DFT results

Compound, Space group, System, Theory, Result, lab value
EuB₂O₃F₂, P31m, "gap: HSE06, wavelength: 589, thickness: 500", "an independent-particle absorption spectrum (r2SCAN, shifted to HSE06's gap)", reciprocal dispersive power 61.2, -
SrCo(AsO₄)(OH), P2₁2₁2₁, -, r2SCAN+U, largest altermagnetic band splitting 0.04 eV; average AM spin splitting 0.006 eV; altermagnetic (AM) stabilisation energy ΔE = min(E_non-AM) − min(E_AM) 0.0 meV per magnetic atom, -
α-PtO₂, P3̄m1, -, r2SCAN+D4, theoretical density 10.84 g/cm^3; decomposition energy (negative if stable) 64 meV/atom, density 10.2 g/cm³
AgAuBr₂, P2₁/c, -, DFT-PBE, heat of formation -0.25 eV atom⁻¹, -
RbAl₃TeO₈, R3̄m, -, r2SCAN+rVV10, bulk modulus 59 GPa, -
V3O4, Cmmm, -, r2SCAN+U, theoretical density 4.88 g/cm^3; decomposition energy (negative if stable) 81 meV/atom; DOS(E_F) 0.21 per eV per atom, -
Sr2YRuO6, P1, -, DFT-r2SCAN, theoretical density 5.55 g/cm^3; decomposition energy (negative if stable) 72 meV/atom; cohesive energy per atom 5.77 eV atom⁻¹, -
rock-salt SnSe, Fm-3m, -, r2SCAN+rVV10, net magnetic moment μ 0.00 μB per atom, -